r2SCAN run on TiP-type HfP (10-10) [P63/mmc], P (out of Hf2P) termination above 2 Hf (out of Hf2P) and 2 P finished: work function φ = 4.06 eV
DD-RSH-CAM run on BaLaAuTeSe2 [Cmcm], N on Te's site finished: charge-state transition level (0/-) referenced to the VBM = 0.03 eV, charge-state transition level (0/-) under the CBM = 1.90 eV
r2SCAN run on Al1 B2 Co2 (1 1 0) [Cmmm], Co termination above B finished: outward shift δz of outer Co atoms with respect to mid-slab = -0.20 Å
r2SCAN run on Zr2Co6B [Fm-3m], (100) surface, ending in Co4B over Co finished: work function φ = 4.81 eV
r2SCAN+rVV10 run on Ca3 Mg1 Te4 (1 1 1) [P4/mmm], CaTe termination above MgTe, from the bulk band edges finished: CBM depth below vacuum = 2.80 eV
r2SCAN run on La2 Mg1 O6 Rh1 (0 1 0) [P21/c], 2 O termination above La finished: magnetic moment within the atomic spheres of the uppermost Rh atoms = 0.51 Bohr magnetons
r2SCAN with HSE06 band edges run on SrNiF6 [R-3m], Y on Sr's site, in the growth that favours it most (remark: further charges may be stable) finished: E_form (EF at midgap) = 0.71 eV
r2SCAN run on Fe5 P3 Zr1 (1 0 1) [Pnma], ZrFe termination above FeP finished: work function φ = 4.05 eV
r2SCAN with HSE06 band edges run on C1 Cl2 N2 Sr2 [C2/m], point defect Cl(i), growth conditions giving the lowest defect formation energy (remark: further charges may be stable) finished: E_form (EF at midgap) = 1.88 eV
r2SCAN+rVV10 with HSE06 band edges run on B1 P1 S4 [I222], point defect F(S) finished: N_unpaired (q = +1) = 0.00, N_unpaired (q = 0) = 1, N_unpaired (q = -1) = 0.00
HSE06 run on Be1 Te4 Zn3 [P-43m], point defect V(Te) (remark: further charges may be stable) finished: charge-state transition level (2+/0) referenced to the VBM = 0.95 eV, charge-state transition level (2+/0) under the CBM = 1.83 eV, charge-state transition level (0/2-) referenced to the VBM = 1.72 eV, charge-state transition level (0/2-) under the CBM = 1.06 eV
r2SCAN run on Be1 Cd3 S4 (1 1 0) [I-42m], S termination above 2 Cd, from the bulk band edges finished: CBM depth below vacuum = 4.12 eV
r2SCAN+rVV10 with HSE06 band edges run on ordered CdTe0.75Se0.25 [P-43m], point defect N(Te) finished: charge-state transition level (0/-) referenced to the VBM = 0.08 eV, charge-state transition level (0/-) under the CBM = 1.36 eV
HSE06 run on Al1 N1, (Ga(Al)–Ga(Al)) defect complex finished: binding energy of the complex (> 0 is attractive) for p-type limit, EF = Ev = -0.01 eV, binding energy of the complex (> 0 is attractive) for EF = Ev + Eg/2 = -0.01 eV, binding energy of the complex (> 0 is attractive) for n-type limit, EF = Ec = -0.01 eV, binding energy of the complex (> 0 is attractive) for neutral defects = -0.01 eV
r2SCAN+rVV10 run on Ag2 In2 S3 Se1 (1 1 0) [C2], S termination above In, from the bulk band edges finished: ionization energy = 5.99 eV
HSE06 run on rutile GeO2 [P42/mnm], point defect Ge(i) (remark: further charges may be stable) finished: charge-state transition level (4+/2+) referenced to the VBM = 2.35 eV, charge-state transition level (4+/2+) under the CBM = 1.41 eV, charge-state transition level (2+/+) referenced to the VBM = 3.67 eV, charge-state transition level (2+/+) under the CBM = 0.09 eV, charge-state transition level (+/0) referenced to the VBM = 3.74 eV, charge-state transition level (+/0) under the CBM = 0.02 eV